DFT results

| compound | space group | system | method | remark | E_form [eV/atom] |
|---|---|---|---|---|---|
| VMoN2 | Pmma | - | DFT (LDA) | doubtful: it includes the strain energy of another functional's geometry | -1.13 |
| SrLaRu2Si2 | P4mm | - | PET-OMAD-S (machine-learned potential) | - | -0.72 |
| Hf4InBi | Cmmm | - | DFT-PBEsol | - | -0.18 |
| Hf2ZrVN4 | Pmmm | - | MS1 | - | -1.61 |
| Sc4FeSeS2 | P2/m | - | DFT-PBEsol | - | -1.33 |
| Ba2TaNbO6 | P4/mmm | - | SevenNet-l3i5 (machine-learned potential) | - | -2.83 |
| Zn2Ge2PAs3 | P1 | P1-ordered | PET-OMat-S (machine-learned potential) | - | -0.14 |
| CaAuAs | I41md | - | r2SCAN+D3(BJ) | doubtful: it includes the strain energy of another functional's geometry | -0.92 |
| Ru2CoNiAl4 | P4/mmm | - | RPA@r2SCAN | - | -0.62 |
| Ca3Zn2CdS3Se3 | Cm | - | DFT-HSE06 | - | -1.40 |
| ZrPd2Si3 | I4/mmm | - | DFT-PBEsol | - | -0.69 |
| Sr3AsClBr2 | P4/mmm | - | DFT-HSE06 | - | -2.09 |